Simulation summary

HSE06 hybrid DFT gives a vanadium dopant on a palladium site in pyrite-type palladium dinitride (1/16 substitution) (remark: doubtful: the moment doesn't fit the electron count, so bands are partly filled on this k-mesh) a theoretical ε(lowest unoccupied) − ε(highest occupied) of 0.000 eV, a net μ_spin per cell of 3.5 Bohr magnetons and a highest spin magnetic moment among all atomic sites of 2.544 Bohr magnetons.
SOGGA11-X gives Cs2OsO2F4 in C2/m, #12 a theoretical ε(lowest unoccupied) − ε(highest occupied) of 5.650 eV.
HSE06 hybrid DFT gives Mn_Sc (site 2 of 2) in Y3ScO6 in R-3, #148 (1/4 substitution) a theoretical ε(lowest unoccupied) − ε(highest occupied) of 3.379 eV, a net μ_spin per cell of 2 Bohr magnetons and a highest spin magnetic moment among all atomic sites of 1.972 Bohr magnetons.
GGA-PBEsol gives Se_Si (site 1 of 7) in 21R-carborundum (x_Se = 3.57%) a theoretical ε(lowest unoccupied) − ε(highest occupied) of 0.000 eV.
GGA-PBEsol gives AlInGa2PSb3 in Pm a theoretical ε(lowest unoccupied) − ε(highest occupied) of 0.000 eV.
GGA-PBEsol predicts that Te_Sn in rock-salt tin(II) selenide (1/16 substitution) has a theoretical ε(lowest unoccupied) − ε(highest occupied) of 0.000 eV.
DD-r²SCANH predicts that As_S (site 2 of 3) in Sr2ZnS3 in Pnma, #62 (1/24 substitution) has a theoretical ε(lowest unoccupied) − ε(highest occupied) of 1.791 eV, a net μ_spin per cell of 1 Bohr magnetons and a highest spin magnetic moment among all atomic sites of 0.406 Bohr magnetons.
r²SCAN+D3(BJ) predicts that Br_S in HfSTe in P21/m, #11 (1/8 substitution) has a theoretical ε(lowest unoccupied) − ε(highest occupied) of 0.000 eV.
DFT-LDA predicts that neutral V_As (site 4 of 5) in In2Ga4As5Sb in Pm, #6 (48-atom host supercell) has a theoretical ε(lowest unoccupied) − ε(highest occupied) of 0.000 eV.
GGA-PBEsol predicts that Te substituting for As (next to 3 Al and 1 In) in In4Al3As7 in Imm2 (1 in 14) has a theoretical ε(lowest unoccupied) − ε(highest occupied) of 0.000 eV.
HSE06 hybrid DFT gives a neutral La vacancy in La2NiZnO6 in C2/m (40-atom cell) a theoretical ε(lowest unoccupied) − ε(highest occupied) of 0.000 eV and a highest spin magnetic moment among all atomic sites of 0.699 Bohr magnetons.
HSEsol predicts that P_As in CuCo2As2O8 in P-1, #2 (1/8 substitution) has a theoretical ε(lowest unoccupied) − ε(highest occupied) of 2.622 eV, a net μ_spin per cell of 28 Bohr magnetons and a highest spin magnetic moment among all atomic sites of 2.670 Bohr magnetons.
HSE06 hybrid DFT gives Pb_Mg in CaMgP in I4/mmm, #139 (1/10 substitution) a theoretical ε(lowest unoccupied) − ε(highest occupied) of 0.066 eV.
GGA-PBEsol predicts that a neutral In vacancy (site 4 of 5) in In5Al3PSb7 in Pm (32-atom cell) has a theoretical ε(lowest unoccupied) − ε(highest occupied) of 0.000 eV.
DD-r²SCANH predicts that Ru substituting for Sn in Cd2SnO4 in Pbam (1 in 4) has a theoretical ε(lowest unoccupied) − ε(highest occupied) of 2.130 eV, a net μ_spin per cell of 2 Bohr magnetons and a highest spin magnetic moment among all atomic sites of 1.653 Bohr magnetons.
r2SCAN meta-GGA predicts that a vanadium dopant on a silicon site in hexagonal tungsten silicide (1/18 substitution) has a theoretical ε(lowest unoccupied) − ε(highest occupied) of 0.000 eV.
HSE06 hybrid DFT gives neutral V_Y (site 2 of 3) in Y5Sc3Sb8 in R-3m, #166 (32-atom host supercell) a theoretical ε(lowest unoccupied) − ε(highest occupied) of 0.000 eV.
rVV10 predicts that a neutral Ga-on-Se antisite (site 2 of 4) in Ga8TeSe4S3 in P3m1 (48-atom cell) (remark: doubtful: the moment doesn't fit the electron count, so bands are partly filled on this k-mesh) has a theoretical ε(lowest unoccupied) − ε(highest occupied) of 0.000 eV.
HSE06 hybrid DFT predicts that Nb2RuSi2 in C2/m, #12 has a theoretical ε(lowest unoccupied) − ε(highest occupied) of 0.133 eV.
DFT-LDA predicts that neutral V_S (site 1 of 3) in ordered ZnS0.5Te0.5 in Cm, #8 (36-atom host supercell) has a theoretical ε(lowest unoccupied) − ε(highest occupied) of 0.188 eV.
HISS predicts that Mo_Zn in kesterite CZGeS in I-4, #82 (1/4 substitution) has a theoretical ε(lowest unoccupied) − ε(highest occupied) of 1.104 eV.
r²SCAN+D3(BJ)-ATM predicts that neutral Ga_P (site 2 of 2) in Ga4NP2As in Pm, #6 (32-atom host supercell) has a theoretical ε(lowest unoccupied) − ε(highest occupied) of 0.019 eV.
r²SCAN+rVV10 gives neutral v_I in NbVI6 in P-31m, #162 (24-atom host supercell) a theoretical ε(lowest unoccupied) − ε(highest occupied) of 0.000 eV.
r2SCAN meta-GGA predicts that Se substituting for Sb (site 1 of 2) in Zn2Sn2AsSb3 in C2 (1 in 12) has a theoretical ε(lowest unoccupied) − ε(highest occupied) of 0.000 eV.